{"compound": "Fe3Ga4", "space_group": "C2/m", "system": "(001) surface plane, top layer 2 Ga, then Fe", "method": "r2SCAN meta-GGA", "tensile surface stress averaged over directions [N/m]": 2.0}
{"compound": "Gd4GeO8", "space_group": "Pnma", "system": "(110) surface plane, top layer Gd, then O, O, O, 2 O, Gd, GdO, Ge, GdO, O, O, GdO, Ge, GdO, Gd, 2 O, O, O, O, Gd, Gd, O, O, O, 2 O and Gd, from the bulk band edges", "method": "HSE06 hybrid DFT", "ionization potential [eV]": 5.10}